- rearranged form of α-cristobalite SiO2(101) with NH2, recoil ejection of Si(NH2) from the surface, outward momentum normal to the surface imparted to the entire Si(NH₂) moiety, attached via 3 Si–O bonds with its Si lying 2.35 Å beneath the topmost atom, 1.63 nm² simulation cell, 0 K: r2SCAN (remark: not checked against measurements) ΔE for removal of neutral Si(NH₂) to infinity (all atoms frozen) 15.77 eV
- amorphous InZnO_x (In/Zn = 2/1), O atom (bonded to 1 In and 3 Zn; 2.60 Å from the defect) at interstitial H (charge -1; as H on metal; nearest metals Zn at 2.0 Å, In at 2.0 Å, Zn at 2.0 Å, Zn at 2.3 Å and Zn at 3.1 Å): r2SCAN (remark: not checked against measurements; a learned potential made the glass; it may ionize in a larger cell; usually not the lowest form at this charge; without the cell's charged background, about 0.2 eV higher per unit of positive charge; with the core hole its sign may differ) initial-state O 1s core-level binding energy shift relative to the O average in the defect-free film -0.02 eV, O 1s binding energy shift in the initial-state approximation, relative to the same atom without the defect -0.08 eV
- clean Si(111)-2×2 with adatoms, reaction SiF4(g) → SiF3* + F* (dissociative adsorption; SiF3 goes to the Si rest atom and F to the Si adatom) at an adatom and the nearest rest atom (bare Si and bare Si), periodic cell with a 1.54 nm² cross section: rev-vdW-DF2//r2SCAN+rVV10 (remark: not checked against measurements) initial-state adsorption energy ΔE_ads (negative if energetically favourable) -0.26 eV, reaction energy relative to the separated reactants -1.64 eV
- NbN (niobium nitride) [P6̄m2], Cl at a vacancy trap on the N sublattice: RPBE on rescaled r2SCAN geometries (remark: not checked against measurements; the small cell strains the interstitial, raising its energy) log₁₀(N_vac/N_host) for a trapped Cl fraction of 0.5 at T = 100 °C -101.5, log₁₀(N_vac/N_host) for a trapped Cl fraction of 0.5 at T = 400 °C -56.0, log₁₀(N_vac/N_host) for a trapped Cl fraction of 0.5 at T = 800 °C -35.0
- amorphous GaZnO_x (Ga/Zn = 1/1), Ga atom (bonded to 4 O; 2.74 Å from the defect) at an O vacancy holding two H (charge +2; as one H on metal and a hydroxyl; the missing O was bonded to 2 Ga and 1 Zn; nearest metals Ga at 1.8 Å, Zn at 2.2 Å, Ga at 2.9 Å, Zn at 3.1 Å and Ga at 3.2 Å): LAK on r2SCAN geometries (remark: such values missed their lab check; a learned potential made the glass) NQCC C_Q for Ga-71 9.7 MHz
- reaction AlH3(N(CH3)3)* → AlH2(N(CH3)3)* + H* on Al-terminated RuAl(100) precovered with 5.6 Cl per nm², simulation cell of 1.07 nm² in the surface plane: RPBE//rev-vdW-DF2 (remark: the search may have missed a lower arrangement of the layer; any barrier to entering the layer is left out) transition-state energy relative to the gas-phase reactant -1.35 eV
- α-tin monoxide [P4/nmm], N(O)-V(O), -1 charge state, C1 symmetry, close to C2: r2SCAN average distance between the defect N atom and 4 neighboring Sn atoms 2.175 angstrom, net μ_spin 0 Bohr magnetons
- HfZrO4 [Pc], Ag on Hf's site, polar orthorhombic phase, Hf and Zr in alternate (001) planes, charge -2, spin 1/2, about C1 symmetry, nucleus: Ag with 5 O at 2.10 to 2.43 Å, part of the defect and with the most spin: r2SCAN on HSE06 geometries (remark: transition-metal guests' couplings missed their lab check; the orbital term is left out, and may be large) isotropic ¹⁰⁷Ag hf constant 106 MHz, axial component b of the ¹⁰⁷Ag hyperfine tensor (A∥ = A_iso + 2b) 31.5 MHz
- SiHN(CH₃)₂* dissociating to N(CH₃)₂* + SiH* on Mo/Si-terminated tetragonal MoSi₂ (110): optB88-vdW//rev-vdW-DF2 (remark: not checked against measurements) ΔrE for separately adsorbed species 0.12 eV
- amorphous Ta₂O₅ with a surface OH density of 4.7 nm⁻², Ta atom (in C6H19N3OTa; bonded to 3 N and O, and to 2 O of the surface) of the adsorbed product of the step O-Ta(NMe2)4* + H2O → O-Ta(NMe2)3(OH)* + HNMe2 (earlier: Ta(NMe2)5 binds at O-H and loses NMe2 as HNMe2), adsorbed at a surface density of 0.79 × 10¹⁴ per cm²: r2SCAN+rVV10 (remark: one small patch, and a learned potential made the glass; the surface is metastable, as it has a lower form; the product may have lower forms) smallest bond length d(Ta–N) 1.99 angstrom, length of the longest tantalum–nitrogen bond 2.00 angstrom, Ta-O bond distance 2.08 angstrom, shortest adsorbate–surface Ta–O distance 2.07 angstrom, length of the longest bond from tantalum to surface oxygen 2.27 angstrom, z − z(top heavy atom of the adsorbate-free surface) 0.1 angstrom
- reaction Ni(EtCp)2* + H* → Ni(EtCp)* + EtCpH* on Ni/Si-terminated NiSi(111) precovered with 2.6 H per nm², 1.54 nm² cell, EtCpH: 1-ethylcyclopentadiene: harmonic transition-state theory on r2SCAN+rVV10//rev-vdW-DF2 (remark: the same calculation in rev-vdW-DF2 missed its lab check on clean surfaces' barriers; the layer rearranges into a higher form than its reference, and a lower one may exist; the barrier may be too low, as DFT didn't follow the whole path; DFT didn't follow the whole path; the saddle is mainly another motion than the bond's breaking; may be too fast, as any rise to the separated fragments isn't counted) common logarithm of the rate constant of the forward reaction in s⁻¹ per site, at 200 °C and unit coverages 2.1, common logarithm of the rate constant of the forward reaction in s⁻¹ per site, at 300 °C and unit coverages 4.0, common logarithm of the rate constant of the forward reaction in s⁻¹ per site, at 400 °C and unit coverages 5.4
- monoclinic HfO2 [P21/c], Mg on Hf's site next to Zr on Hf's site, charge -1, spin 1/2, about C1 symmetry, nucleus: O with 1 Zr at 1.97 Å, 1 Mg at 2.02 Å and 1 Hf at 2.07 Å, 2.77 Å from the atom with the most spin: HSE06 (remark: this charge is never the stable one) site-projected net spin of p character (PAW sphere) 0.018 electrons
- anatase titanium dioxide [I4₁/amd], point defect Fe(Ti), total magnetic moment 3 μB for q = +1 and 4 μB for q = 0: HSE06 (remark: the same atoms are lower as another defect; such energies were too low in their lab check) vertical luminescence energy for conduction-band electron capture, initial defect charge +1 1.67 eV
- rhombohedral lanthanum aluminate, Ca(La)-N(O), global-minimum configuration found for each charge state: r2SCAN (remark: rough, as the host's stress is far from linear; the supercell may bias an open shell's anisotropy; depends on the cell's size; not checked against measurements) dE_f/dε_∥ ((001) biaxial strain, tension positive, charge state +3, EF = E_VBM) -84 meV/%, minimum ∂E_form/∂ε over orientations, uniaxial tension along [100] with lateral relaxation, charge state +3, Fermi level at Ev -59 meV/%, max. dE_f/dε over orientations (uniaxial stress ∥ [100], tensile ε > 0, q = +3, EF = E_VBM) 23 meV/%
- interstitial H in amorphous InGaZnO4 of low density (4.75 g/cm³), mean over samples: HISS + transition-state theory with r2SCAN prefactors (remark: a learned potential made the glass; the activation energy is too high, to judge by measurements) log₁₀(D / cm² s⁻¹) at 100 °C for EF = E_CBM, including trapping at q = -1 -22.8, log₁₀(D / cm² s⁻¹) at 200 °C for EF = E_CBM, including trapping at q = -1 -18.3, log₁₀(D / cm² s⁻¹) at 300 °C for EF = E_CBM, including trapping at q = -1 -15.5, log₁₀(D / cm² s⁻¹) at 400 °C for EF = E_CBM, including trapping at q = -1 -13.4
- amorphous mixed oxide of indium, gallium and zinc in the atomic proportions 1:1:4, O atom (neighbours Ga at 1.85 Å (which has 4 O), Zn at 1.89 Å (4 O), Zn at 1.92 Å (4 O)), non-defective cell, melt-quench realization 5: HSE06 ΔSCF on r2SCAN geometries (remark: not checked against measurements; a learned potential made the glass) O 1s binding energy relative to the average for oxygen in the defect-free film -0.20 eV
- Ge (germanium), Bi(Ge)-P(Ge), at the experimental lattice parameters, charge state 0: r2SCAN (remark: such values missed their lab check; one k-point can split like atoms by about 0.3 eV) initial-state Ge 2p core-level binding-energy shift relative to the perfect crystal, averaged over 3 atoms 2.6 Å from the defect center 0.15 eV, initial-state Ge 2p core-level binding-energy shift relative to the perfect crystal, averaged over 3 atoms 3.9 Å from the defect center -0.07 eV, initial-state Ge 2p core-level binding-energy shift relative to the perfect crystal, averaged over 2 atoms 4.0 Å from the defect center 0.09 eV, initial-state Ge 2p core-level binding-energy shift relative to the perfect crystal, averaged over 3 atoms 4.3 Å from the defect center -0.10 eV, initial-state Ge 2p core-level binding-energy shift relative to the perfect crystal, averaged over 3 atoms 4.9 Å from the defect center -0.01 eV, initial-state Ge 2p core-level binding-energy shift relative to the perfect crystal, averaged over 3 atoms 6.4 Å from the defect center -0.13 eV
- perfect crystal of hcp Ru, (303̄1) planes pulled apart along their normal at 0 K, in-plane lattice constrained, no shear, smallest repeat cell with slip ruled out, positive for tension: PBEsol tensile stress at 0% strain 0.1 GPa, tensile stress at 3% strain 16.9 GPa, tensile stress at 6% strain 29.6 GPa, tensile stress at 9% strain 38.8 GPa, tensile stress at 12% strain 45.3 GPa, tensile stress at 15% strain 49.5 GPa
- interstitial C at the Σ5 (310)[001] symmetric tilt grain boundary in L12 Al3Sc, one solute atom per 1.06 nm²: r2SCAN (remark: not checked against measurements) free-surface minus interface segregation energy per solute atom (Rice-Wang, negative = embrittling), with the solute at its as-cleaved surface site -0.01 eV, work of separation with solute minus that without, per area (solute not moved to another surface site after cleavage) 0.00 J m-2, segregation energy to the free surface from an interstitial site in bulk Al₃Sc, solute left where cleavage leaves it (negative if bound) -0.88 eV
- amorphous InZnO_x (In/Zn = 5/1), In atom (bonded to 6 O at 2.09 to 2.45 Å), non-defective cell, melt-quench realization 3: HSE06 on r2SCAN geometries (remark: such values missed their lab check, which had only other elements; a learned potential made the glass) ¹¹⁵In NQCC (C_Q) -331 MHz
- diamond (carbon), point defect W(C), charge +1, spin 1/2, about D2d symmetry, nucleus: C with 4 C at 1.52 to 1.54 Å, 5.06 Å from the atom with the most spin, mean of 8 alike: HSE06 ¹³C isotropic hyperfine parameter a_iso 1.35 MHz, axial component b of the carbon-13 hyperfine tensor (A∥ = a + 2b) 0.17 MHz, site spin magnetisation (Voronoi-cell integration) 0.001 electrons
- gaseous AsFBr, name: bromofluoroarsenic: binary-encounter-Bethe (BEB) theory on G0W0 levels//ωB97X-D3(BJ) (remark: not checked against measurements) Maxwellian electron-impact ionization rate coefficient at Te = 2 eV 2.9e-16 m³/s, Maxwellian electron-impact ionization rate coefficient at Te = 3 eV 2.2e-15 m³/s, Maxwellian electron-impact ionization rate coefficient at Te = 5 eV 1.4e-14 m³/s, Maxwellian electron-impact ionization rate coefficient at Te = 10 eV 6.6e-14 m³/s
- AlN (aluminum nitride), Ge(Al)-V(N), charge -3, spin 1/2, about Cs symmetry, nucleus: Al with 3 N at 1.90 to 1.93 Å and 1 Ge at 2.34 Å, 2.34 Å from the atom with the most spin, mean of 2 alike: PBEsol on HSE06 geometries aluminum-27 nuclear quadrupole coupling eQV_zz/h -4.71 MHz, site spin magnetisation (Voronoi-cell integration) 0.104 electrons
- reactant complex for gas-phase abstraction from RhH(CO)₄ by atomic oxygen to give Rh(CO)₄ and OH, S = 1: PW6B95-D3(BJ)//ωB97X-D3(BJ) (remark: not checked against measurements) 298 K enthalpy referenced to the isolated reactants -47.4 kJ mol⁻¹